PBEsol+D3(BJ) predicts that Al$_4$TeSe$_2$S (P3m1, #156) has an E$_f$ of -0.54 eV per atom.

GGA-PBEsol gives ZrNbCu$_2$ (Amm2, #38) a mean density of states in a window of roughly ±0.2 eV centred on E$_F$ of 0.918 states/eV per atom and an average Fermi velocity of 1.996 10⁵ m/s.